r²SCAN+U+rVV10 run on β-chromium phosphate (remark: with a gain too small to trust) finished: magnitude of the spin-spiral wave vector q = 242 ° per nm, spin-spiral wavelength λ = 15 angstrom, angle away from parallel or antiparallel alignment for the spiral's nearest rotating spins = 63 °